Relaxed structures from a DFT study of Al at the coincidence interface of Ir(111) with TiN(001)

They can include metastable forms and reference structures, such as a clean host or a free molecule. Learned potentials proposed many of the starting structures, and made any amorphous part.

A slab (AlIr95N44Ti44), relaxed in r2SCAN with the first 38 atoms held:
184
Lattice="-2.7187 9.4178 0 -10.8748 0 0 0 0 32.82" pbc="T T F"
N -5.937 3.401 12.62
N -4.242 0.839 12.66
N -7.629 5.966 12.664
N -11.836 6.86 12.755
N -9.361 8.602 12.848
N -13.565 9.404 12.761
Ti -6.284 1.342 12.916
N -8.371 1.734 12.872
Ti -3.92 2.897 12.92
Ti -7.946 3.894 12.921
N -10.057 4.355 12.94
N -3.48 5.051 12.913
Ti -5.589 5.459 12.915
N -5.197 7.61 12.901
Ti -2.211 0.412 13.002
Ti -10.405 1.964 12.961
N -1.811 2.458 12.957
Ti -12.258 4.905 12.988
Ti -9.641 6.406 12.987
Ti -3.129 7.415 12.988
Ti -7.311 8.134 12.992
Ti -11.398 8.884 12.959
Ir -7.953 2.192 15.015
Ir -2.466 2.212 15.036
Ir -3.888 4.589 14.987
Ir -5.247 6.966 15.037
Ir -9.377 4.56 15.053
Ir -9.305 9.245 15.056
Ir -5.199 2.216 15.267
Ir -6.604 4.586 15.267
Ir -10.712 6.916 15.329
Ir -7.972 6.931 15.275
Ir -6.56 9.273 15.293
Ir -3.856 9.263 15.343
Ir -10.679 2.202 15.418
Ir -12.03 4.558 15.425
Ir -2.5 6.92 15.391
Ir -12.048 9.262 15.391
N -2.088 0.415 6.529
N -6.297 1.272 6.501
N -10.503 2.132 6.549
N -3.811 2.981 6.517
N -8.036 3.84 6.512
N -5.549 5.547 6.508
N -9.762 6.404 6.523
N -3.08 7.259 6.536
N -7.281 8.117 6.506
N -11.49 8.978 6.527
Ti -5.922 3.411 6.642
N -12.224 4.69 6.552
Ti -7.663 5.971 6.65
Ti -4.182 0.846 6.651
Ti -8.407 1.704 6.686
Ti -1.715 2.558 6.711
Ti -10.138 4.264 6.706
Ti -3.44 5.115 6.698
Ti -11.86 6.83 6.687
Ti -5.176 7.681 6.682
Ti -9.389 8.55 6.671
Ti -13.588 9.407 6.688
N -4.194 0.84 8.61
Ti -6.3 1.263 8.637
N -5.924 3.409 8.592
Ti -8.031 3.842 8.649
Ti -5.546 5.555 8.646
N -7.653 5.978 8.61
N -11.857 6.835 8.648
Ti -7.281 8.116 8.639
N -9.383 8.545 8.644
Ti -2.094 0.407 8.669
N -8.401 1.698 8.658
Ti -10.503 2.127 8.704
N -1.72 2.551 8.703
Ti -3.816 2.979 8.654
N -10.131 4.268 8.692
Ti -12.226 4.691 8.707
N -3.448 5.123 8.681
Ti -9.753 6.413 8.662
Ti -3.084 7.264 8.682
N -5.182 7.692 8.662
Ti -11.484 8.974 8.673
N -13.586 9.402 8.65
Ti -4.19 0.825 10.708
Ti -8.389 1.712 10.732
Ti -5.922 3.411 10.675
Ti -7.658 5.993 10.711
Ti -11.843 6.849 10.744
Ti -9.367 8.564 10.719
Ti -2.725 9.398 10.748
N -2.1 0.4 10.814
N -6.307 1.268 10.756
N -10.501 2.133 10.846
Ti -1.73 2.545 10.84
N -3.815 2.977 10.778
N -8.037 3.838 10.771
Ti -10.125 4.278 10.812
Ti -3.45 5.106 10.775
N -5.542 5.548 10.768
N -9.746 6.417 10.799
N -3.092 7.261 10.819
Ti -5.193 7.665 10.75
N -7.282 8.116 10.781
N -11.47 8.981 10.798
N -12.222 4.69 10.858
Ir -6.648 1.387 17.383
Ir -8.012 3.746 17.411
Ir -5.255 3.779 17.434
Ir -3.901 1.44 17.465
Ir -1.198 1.409 17.537
Ir -2.567 3.757 17.485
Ir -9.37 6.098 17.479
Ir -6.617 6.123 17.458
Ir -3.928 6.128 17.463
Ir -10.707 8.482 17.533
Ir -7.996 8.465 17.466
Ir -5.261 8.493 17.492
Ir -9.341 1.418 17.554
Ir -10.7 3.761 17.583
Ir -12.058 6.108 17.587
Ir -2.545 8.458 17.579
Ir -6.632 2.978 19.643
Ir -10.707 0.628 19.729
Ir -7.971 0.63 19.714
Ir -5.269 0.631 19.66
Ir -2.569 0.63 19.712
Ir -9.329 2.981 19.737
Ir -3.926 2.977 19.696
Ir -1.199 2.983 19.713
Ir -10.689 5.336 19.748
Ir -7.982 5.328 19.665
Ir -5.276 5.325 19.68
Ir -2.572 5.327 19.714
Ir -12.054 7.687 19.742
Ir -9.334 7.69 19.698
Ir -6.63 7.685 19.668
Ir -3.931 7.686 19.716
Ir -10.707 2.203 21.94
Ir -7.979 2.198 21.933
Ir -5.272 2.195 21.933
Ir -2.558 2.195 21.932
Ir -6.625 4.549 21.927
Ir -3.919 4.538 21.93
Ir -12.071 4.555 21.939
Ir -9.337 4.55 21.936
Ir -10.699 6.909 21.944
Ir -7.986 6.899 21.929
Ir -5.278 6.902 21.922
Ir -2.553 6.901 21.937
Ir -12.064 9.269 21.939
Ir -9.33 9.265 21.93
Ir -6.635 9.263 21.927
Ir -3.922 9.263 21.936
Ir -9.346 1.412 24.136
Ir -6.63 1.402 24.144
Ir -1.194 1.42 24.138
Ir -5.271 3.747 24.143
Ir -10.706 3.777 24.135
Ir -7.983 3.768 24.138
Ir -2.565 3.76 24.138
Ir -12.062 6.134 24.142
Ir -9.352 6.106 24.142
Ir -6.638 6.129 24.127
Ir -3.91 6.099 24.137
Ir -10.703 8.469 24.142
Ir -7.981 8.475 24.135
Ir -5.283 8.482 24.134
Ir -2.559 8.474 24.134
Al -3.915 1.409 24.154
Ir -10.709 0.63 26.299
Ir -7.996 0.625 26.309
Ir -5.254 0.632 26.286
Ir -2.575 0.641 26.28
Ir -9.348 2.977 26.304
Ir -6.621 2.97 26.308
Ir -3.916 2.954 26.291
Ir -1.207 2.978 26.299
Ir -10.715 5.335 26.31
Ir -7.988 5.333 26.307
Ir -5.281 5.336 26.297
Ir -2.547 5.339 26.304
Ir -12.074 7.702 26.309
Ir -9.345 7.679 26.308
Ir -6.632 7.701 26.305
Ir -3.919 7.674 26.293

A slab (AlIr96N44Ti44), relaxed in r2SCAN with the first 38 atoms held:
185
Lattice="-2.7187 9.4178 0 -10.8748 0 0 0 0 32.82" pbc="T T F"
N -5.937 3.401 12.62
N -4.242 0.839 12.66
N -7.629 5.966 12.664
N -11.836 6.86 12.755
N -9.361 8.602 12.848
N -13.565 9.404 12.761
Ti -6.284 1.342 12.916
N -8.371 1.734 12.872
Ti -3.92 2.897 12.92
Ti -7.946 3.894 12.921
N -10.057 4.355 12.94
N -3.48 5.051 12.913
Ti -5.589 5.459 12.915
N -5.197 7.61 12.901
Ti -2.211 0.412 13.002
Ti -10.405 1.964 12.961
N -1.811 2.458 12.957
Ti -12.258 4.905 12.988
Ti -9.641 6.406 12.987
Ti -3.129 7.415 12.988
Ti -7.311 8.134 12.992
Ti -11.398 8.884 12.959
Ir -7.953 2.192 15.015
Ir -2.466 2.212 15.036
Ir -3.888 4.589 14.987
Ir -5.247 6.966 15.037
Ir -9.377 4.56 15.053
Ir -9.305 9.245 15.056
Ir -5.199 2.216 15.267
Ir -6.604 4.586 15.267
Ir -10.712 6.916 15.329
Ir -7.972 6.931 15.275
Ir -6.56 9.273 15.293
Ir -3.856 9.263 15.343
Ir -10.679 2.202 15.418
Ir -12.03 4.558 15.425
Ir -2.5 6.92 15.391
Ir -12.048 9.262 15.391
Al -6.312 1.255 4.654
N -2.084 0.41 6.53
N -6.297 1.268 6.528
N -10.503 2.135 6.549
N -3.785 3 6.534
N -8.047 3.861 6.532
N -5.545 5.546 6.509
N -9.761 6.406 6.525
N -3.075 7.256 6.545
N -7.265 8.093 6.526
N -11.511 8.958 6.544
Ti -4.093 0.806 6.612
Ti -8.492 1.743 6.649
Ti -5.924 3.514 6.609
N -12.225 4.692 6.562
Ti -9.385 8.443 6.637
Ti -1.7 2.585 6.712
Ti -10.131 4.295 6.713
Ti -3.422 5.114 6.705
Ti -7.658 5.972 6.661
Ti -11.877 6.834 6.693
Ti -5.178 7.653 6.69
Ti -2.722 9.377 6.689
N -4.187 0.836 8.599
Ti -6.292 1.27 8.561
N -8.402 1.7 8.646
Ti -3.825 2.96 8.644
N -5.923 3.413 8.584
N -7.652 5.979 8.617
Ti -7.281 8.133 8.646
N -9.381 8.544 8.635
Ti -2.085 0.413 8.673
Ti -10.513 2.124 8.709
N -1.721 2.555 8.707
Ti -8.027 3.827 8.656
N -10.131 4.268 8.699
Ti -1.353 4.688 8.72
N -3.443 5.122 8.687
Ti -5.535 5.549 8.661
Ti -9.762 6.411 8.677
N -11.859 6.836 8.654
Ti -3.081 7.27 8.696
N -5.179 7.69 8.669
Ti -11.471 8.99 8.664
N -13.584 9.4 8.652
Ti -4.192 0.83 10.713
N -6.308 1.267 10.747
Ti -8.386 1.707 10.736
Ti -5.923 3.412 10.678
Ti -7.655 5.993 10.712
Ti -11.84 6.852 10.748
Ti -9.365 8.561 10.724
N -2.103 0.401 10.812
N -10.496 2.133 10.845
Ti -1.729 2.543 10.84
N -3.816 2.977 10.777
N -8.036 3.839 10.773
Ti -10.12 4.28 10.809
Ti -3.451 5.107 10.779
N -5.543 5.545 10.772
N -9.744 6.423 10.803
N -3.091 7.261 10.825
Ti -5.196 7.668 10.751
N -7.281 8.115 10.784
N -11.469 8.982 10.798
Ti -2.722 9.397 10.751
N -12.222 4.69 10.862
Ir -6.647 1.39 17.389
Ir -8.016 3.747 17.401
Ir -5.256 3.779 17.437
Ir -3.899 1.442 17.46
Ir -1.196 1.41 17.539
Ir -2.565 3.759 17.489
Ir -9.368 6.103 17.483
Ir -6.616 6.119 17.452
Ir -3.928 6.129 17.463
Ir -10.706 8.484 17.535
Ir -7.995 8.465 17.47
Ir -5.261 8.493 17.497
Ir -9.34 1.422 17.555
Ir -10.693 3.766 17.576
Ir -12.056 6.107 17.589
Ir -2.543 8.458 17.58
Ir -10.703 0.628 19.729
Ir -7.972 0.631 19.715
Ir -5.27 0.631 19.658
Ir -2.565 0.63 19.71
Ir -9.327 2.983 19.738
Ir -6.627 2.978 19.653
Ir -3.924 2.984 19.694
Ir -1.201 2.98 19.717
Ir -10.689 5.335 19.75
Ir -7.98 5.33 19.666
Ir -5.276 5.332 19.681
Ir -2.57 5.331 19.715
Ir -12.053 7.689 19.743
Ir -9.335 7.69 19.702
Ir -6.629 7.693 19.676
Ir -3.928 7.685 19.716
Ir -10.707 2.203 21.941
Ir -7.979 2.199 21.934
Ir -5.274 2.2 21.923
Ir -2.556 2.197 21.925
Ir -6.626 4.547 21.927
Ir -12.069 4.554 21.942
Ir -9.338 4.553 21.94
Ir -3.917 4.551 21.927
Ir -10.7 6.907 21.948
Ir -7.985 6.899 21.932
Ir -5.277 6.905 21.921
Ir -2.55 6.902 21.937
Ir -12.063 9.266 21.941
Ir -9.339 9.26 21.927
Ir -6.634 9.262 21.922
Ir -3.911 9.257 21.931
Ir -9.346 1.412 24.144
Ir -6.627 1.409 24.139
Ir -3.917 1.409 24.134
Ir -1.197 1.411 24.134
Ir -10.707 3.766 24.144
Ir -7.985 3.764 24.147
Ir -5.273 3.762 24.143
Ir -2.558 3.765 24.14
Ir -12.069 6.121 24.147
Ir -6.63 6.115 24.136
Ir -3.917 6.119 24.139
Ir -10.703 8.476 24.145
Ir -7.989 8.472 24.136
Ir -5.277 8.472 24.134
Ir -2.554 8.475 24.136
Ir -9.344 6.118 24.15
Ir -10.713 0.626 26.307
Ir -7.989 0.625 26.316
Ir -5.273 0.618 26.313
Ir -2.555 0.625 26.306
Ir -9.35 2.979 26.316
Ir -6.632 2.975 26.318
Ir -3.916 2.975 26.31
Ir -1.197 2.979 26.309
Ir -10.711 5.334 26.313
Ir -7.99 5.332 26.317
Ir -5.274 5.329 26.311
Ir -2.555 5.336 26.311
Ir -12.072 7.689 26.309
Ir -9.347 7.689 26.316
Ir -6.633 7.682 26.309
Ir -3.916 7.691 26.306

A slab (AlIr96N44Ti44), relaxed in r2SCAN with the first 38 atoms held:
185
Lattice="-2.7187 9.4178 0 -10.8748 0 0 0 0 32.82" pbc="T T F"
N -5.937 3.401 12.62
N -4.242 0.839 12.66
N -7.629 5.966 12.664
N -11.836 6.86 12.755
N -9.361 8.602 12.848
N -13.565 9.404 12.761
Ti -6.284 1.342 12.916
N -8.371 1.734 12.872
Ti -3.92 2.897 12.92
Ti -7.946 3.894 12.921
N -10.057 4.355 12.94
N -3.48 5.051 12.913
Ti -5.589 5.459 12.915
N -5.197 7.61 12.901
Ti -2.211 0.412 13.002
Ti -10.405 1.964 12.961
N -1.811 2.458 12.957
Ti -12.258 4.905 12.988
Ti -9.641 6.406 12.987
Ti -3.129 7.415 12.988
Ti -7.311 8.134 12.992
Ti -11.398 8.884 12.959
Ir -7.953 2.192 15.015
Ir -2.466 2.212 15.036
Ir -3.888 4.589 14.987
Ir -5.247 6.966 15.037
Ir -9.377 4.56 15.053
Ir -9.305 9.245 15.056
Ir -5.199 2.216 15.267
Ir -6.604 4.586 15.267
Ir -10.712 6.916 15.329
Ir -7.972 6.931 15.275
Ir -6.56 9.273 15.293
Ir -3.856 9.263 15.343
Ir -10.679 2.202 15.418
Ir -12.03 4.558 15.425
Ir -2.5 6.92 15.391
Ir -12.048 9.262 15.391
Al -1.362 4.666 4.705
N -2.089 0.415 6.53
N -6.292 1.266 6.51
N -3.836 2.958 6.538
N -8.035 3.831 6.511
N -5.548 5.553 6.508
N -9.738 6.42 6.541
N -7.285 8.118 6.514
N -11.487 8.972 6.527
N -10.488 2.105 6.571
Ti -5.933 3.378 6.643
N -12.225 4.691 6.587
N -3.095 7.28 6.558
Ti -4.203 0.84 6.658
Ti -8.41 1.666 6.694
Ti -1.708 2.448 6.667
Ti -10.048 4.217 6.655
Ti -3.529 5.173 6.651
Ti -7.647 6.003 6.651
Ti -11.861 6.931 6.653
Ti -5.175 7.715 6.691
Ti -9.37 8.549 6.679
Ti -13.587 9.4 6.701
N -4.197 0.841 8.616
Ti -3.798 3.002 8.643
N -5.922 3.406 8.594
Ti -12.225 4.685 8.617
Ti -5.556 5.548 8.649
N -7.654 5.979 8.613
N -11.856 6.836 8.639
Ti -2.102 0.411 8.683
Ti -6.297 1.27 8.651
N -8.398 1.696 8.665
Ti -10.505 2.147 8.711
N -1.719 2.548 8.691
Ti -8.025 3.846 8.651
N -10.128 4.263 8.678
N -3.449 5.125 8.669
Ti -9.768 6.385 8.652
Ti -3.08 7.243 8.691
N -5.184 7.693 8.67
Ti -7.285 8.11 8.654
N -9.38 8.541 8.65
Ti -11.475 8.974 8.688
N -13.585 9.401 8.659
Ti -4.187 0.824 10.711
Ti -8.391 1.709 10.732
Ti -5.92 3.41 10.677
Ti -7.659 5.994 10.71
Ti -11.843 6.854 10.748
Ti -9.368 8.562 10.723
N -2.099 0.404 10.817
N -6.306 1.267 10.761
N -10.502 2.133 10.849
Ti -1.729 2.547 10.85
N -3.813 2.977 10.775
N -8.042 3.839 10.769
Ti -10.129 4.278 10.825
N -12.222 4.687 10.849
Ti -3.449 5.104 10.788
N -5.537 5.546 10.768
N -9.748 6.417 10.798
N -3.092 7.262 10.822
Ti -5.19 7.665 10.751
N -7.281 8.115 10.787
N -11.471 8.975 10.803
Ti -2.727 9.398 10.75
Ir -6.647 1.391 17.388
Ir -8.016 3.749 17.401
Ir -5.256 3.78 17.437
Ir -3.899 1.443 17.46
Ir -1.196 1.41 17.539
Ir -2.564 3.759 17.489
Ir -9.368 6.104 17.484
Ir -6.615 6.12 17.452
Ir -3.928 6.129 17.463
Ir -10.706 8.484 17.535
Ir -7.994 8.465 17.47
Ir -5.261 8.494 17.497
Ir -9.34 1.422 17.555
Ir -10.693 3.767 17.576
Ir -12.056 6.107 17.589
Ir -2.542 8.459 17.58
Ir -10.703 0.629 19.729
Ir -7.972 0.632 19.714
Ir -5.27 0.632 19.658
Ir -2.564 0.631 19.71
Ir -9.327 2.984 19.738
Ir -6.627 2.979 19.652
Ir -3.924 2.985 19.695
Ir -1.201 2.981 19.718
Ir -10.688 5.336 19.75
Ir -7.979 5.33 19.666
Ir -5.276 5.333 19.681
Ir -2.57 5.331 19.715
Ir -12.053 7.69 19.744
Ir -9.335 7.691 19.702
Ir -6.629 7.693 19.676
Ir -3.928 7.685 19.716
Ir -10.707 2.203 21.94
Ir -7.979 2.2 21.934
Ir -5.274 2.2 21.923
Ir -2.556 2.197 21.925
Ir -6.626 4.548 21.927
Ir -12.069 4.555 21.942
Ir -9.338 4.553 21.941
Ir -3.917 4.552 21.927
Ir -10.7 6.908 21.948
Ir -7.985 6.899 21.932
Ir -5.277 6.905 21.921
Ir -2.55 6.902 21.937
Ir -12.062 9.266 21.941
Ir -9.338 9.26 21.927
Ir -6.634 9.263 21.922
Ir -3.911 9.258 21.931
Ir -9.345 1.412 24.144
Ir -6.627 1.409 24.139
Ir -3.916 1.41 24.134
Ir -1.196 1.412 24.134
Ir -10.707 3.766 24.143
Ir -7.984 3.764 24.147
Ir -5.273 3.762 24.143
Ir -2.557 3.765 24.14
Ir -12.069 6.121 24.147
Ir -9.343 6.119 24.15
Ir -6.63 6.116 24.136
Ir -3.917 6.119 24.139
Ir -10.703 8.477 24.145
Ir -7.989 8.472 24.136
Ir -5.277 8.473 24.134
Ir -2.554 8.476 24.135
Ir -10.712 0.626 26.307
Ir -7.989 0.626 26.315
Ir -5.272 0.619 26.313
Ir -2.555 0.626 26.306
Ir -9.35 2.98 26.315
Ir -6.631 2.975 26.318
Ir -3.915 2.976 26.31
Ir -1.196 2.98 26.309
Ir -10.71 5.335 26.313
Ir -7.989 5.332 26.317
Ir -5.273 5.33 26.311
Ir -2.554 5.336 26.311
Ir -12.071 7.69 26.309
Ir -9.347 7.69 26.316
Ir -6.632 7.683 26.309
Ir -3.916 7.692 26.306

A slab (Ir96N44Ti44), relaxed in r2SCAN with the first 38 atoms held:
184
Lattice="-2.7187 9.4178 0 -10.8748 0 0 0 0 32.82" pbc="T T F"
N -5.937 3.401 12.62
N -4.242 0.839 12.66
N -7.629 5.966 12.664
N -11.836 6.86 12.755
N -9.361 8.602 12.848
N -13.565 9.404 12.761
Ti -6.284 1.342 12.916
N -8.371 1.734 12.872
Ti -3.92 2.897 12.92
Ti -7.946 3.894 12.921
N -10.057 4.355 12.94
N -3.48 5.051 12.913
Ti -5.589 5.459 12.915
N -5.197 7.61 12.901
Ti -2.211 0.412 13.002
Ti -10.405 1.964 12.961
N -1.811 2.458 12.957
Ti -12.258 4.905 12.988
Ti -9.641 6.406 12.987
Ti -3.129 7.415 12.988
Ti -7.311 8.134 12.992
Ti -11.398 8.884 12.959
Ir -7.953 2.192 15.015
Ir -2.466 2.212 15.036
Ir -3.888 4.589 14.987
Ir -5.247 6.966 15.037
Ir -9.377 4.56 15.053
Ir -9.305 9.245 15.056
Ir -5.199 2.216 15.267
Ir -6.604 4.586 15.267
Ir -10.712 6.916 15.329
Ir -7.972 6.931 15.275
Ir -6.56 9.273 15.293
Ir -3.856 9.263 15.343
Ir -10.679 2.202 15.418
Ir -12.03 4.558 15.425
Ir -2.5 6.92 15.391
Ir -12.048 9.262 15.391
N -2.089 0.415 6.53
N -6.298 1.272 6.501
N -10.505 2.132 6.549
N -3.812 2.982 6.518
N -8.037 3.84 6.512
N -5.55 5.547 6.509
N -9.763 6.404 6.523
N -3.081 7.26 6.537
N -7.282 8.117 6.506
N -11.491 8.978 6.527
Ti -5.922 3.411 6.643
N -12.226 4.69 6.553
Ti -4.182 0.846 6.652
Ti -8.407 1.704 6.686
Ti -1.715 2.558 6.711
Ti -10.138 4.264 6.707
Ti -3.44 5.115 6.699
Ti -7.663 5.971 6.651
Ti -11.859 6.831 6.688
Ti -5.176 7.681 6.683
Ti -9.388 8.55 6.672
Ti -13.588 9.408 6.689
N -4.194 0.84 8.61
Ti -6.301 1.263 8.638
N -5.924 3.41 8.592
Ti -8.031 3.842 8.649
Ti -5.546 5.555 8.646
N -7.654 5.978 8.61
N -11.857 6.835 8.649
Ti -7.281 8.116 8.639
N -9.383 8.545 8.644
Ti -2.095 0.407 8.669
N -8.401 1.698 8.658
Ti -10.503 2.128 8.705
N -1.72 2.551 8.704
Ti -3.816 2.979 8.654
N -10.131 4.268 8.693
Ti -12.227 4.691 8.708
N -3.448 5.123 8.682
Ti -9.754 6.414 8.662
Ti -3.085 7.264 8.682
N -5.183 7.692 8.663
Ti -11.485 8.975 8.673
N -13.586 9.402 8.651
Ti -4.19 0.825 10.708
Ti -8.389 1.712 10.732
Ti -5.923 3.411 10.676
Ti -7.658 5.993 10.71
Ti -11.843 6.849 10.745
Ti -9.367 8.564 10.72
Ti -2.725 9.399 10.749
N -2.101 0.4 10.815
N -6.307 1.268 10.756
N -10.502 2.133 10.847
Ti -1.731 2.544 10.84
N -3.816 2.977 10.778
N -8.037 3.838 10.771
Ti -10.125 4.278 10.81
Ti -3.451 5.106 10.776
N -5.543 5.548 10.769
N -9.747 6.418 10.8
N -3.092 7.262 10.819
Ti -5.194 7.666 10.751
N -7.282 8.116 10.782
N -11.47 8.981 10.799
N -12.223 4.69 10.858
Ir -6.645 1.391 17.388
Ir -8.015 3.748 17.401
Ir -5.255 3.78 17.438
Ir -3.898 1.443 17.46
Ir -1.195 1.411 17.539
Ir -2.564 3.76 17.489
Ir -9.367 6.103 17.483
Ir -6.614 6.119 17.452
Ir -3.927 6.129 17.463
Ir -10.705 8.484 17.534
Ir -7.993 8.465 17.47
Ir -5.261 8.494 17.497
Ir -9.339 1.423 17.555
Ir -10.692 3.767 17.575
Ir -12.055 6.107 17.589
Ir -2.541 8.459 17.58
Ir -10.701 0.629 19.729
Ir -7.97 0.632 19.715
Ir -5.268 0.632 19.658
Ir -2.563 0.631 19.71
Ir -9.325 2.985 19.738
Ir -6.625 2.979 19.653
Ir -3.922 2.985 19.695
Ir -1.199 2.981 19.717
Ir -10.687 5.336 19.75
Ir -7.978 5.331 19.666
Ir -5.274 5.333 19.681
Ir -2.569 5.332 19.715
Ir -12.051 7.69 19.743
Ir -9.333 7.691 19.702
Ir -6.628 7.693 19.676
Ir -3.927 7.686 19.716
Ir -10.705 2.204 21.94
Ir -7.976 2.201 21.934
Ir -5.271 2.201 21.923
Ir -2.553 2.198 21.925
Ir -6.623 4.548 21.927
Ir -12.066 4.556 21.942
Ir -9.335 4.554 21.941
Ir -3.915 4.553 21.927
Ir -10.697 6.909 21.948
Ir -7.982 6.9 21.931
Ir -5.275 6.906 21.921
Ir -2.548 6.903 21.937
Ir -12.06 9.267 21.941
Ir -9.336 9.261 21.927
Ir -6.632 9.264 21.922
Ir -3.909 9.259 21.931
Ir -9.343 1.413 24.144
Ir -6.624 1.41 24.139
Ir -3.914 1.411 24.134
Ir -1.193 1.413 24.134
Ir -10.704 3.767 24.144
Ir -7.981 3.765 24.147
Ir -5.27 3.763 24.143
Ir -2.555 3.766 24.14
Ir -12.066 6.122 24.147
Ir -9.341 6.12 24.15
Ir -6.627 6.117 24.136
Ir -3.914 6.12 24.139
Ir -10.7 8.478 24.145
Ir -7.986 8.473 24.136
Ir -5.274 8.474 24.134
Ir -2.551 8.476 24.136
Ir -10.709 0.627 26.307
Ir -7.986 0.627 26.315
Ir -5.269 0.62 26.312
Ir -2.552 0.627 26.306
Ir -9.346 2.981 26.315
Ir -6.628 2.976 26.318
Ir -3.912 2.977 26.31
Ir -1.193 2.981 26.309
Ir -10.707 5.336 26.313
Ir -7.986 5.334 26.317
Ir -5.27 5.331 26.311
Ir -2.552 5.337 26.311
Ir -12.068 7.691 26.309
Ir -9.344 7.691 26.317
Ir -6.629 7.684 26.309
Ir -3.912 7.693 26.306
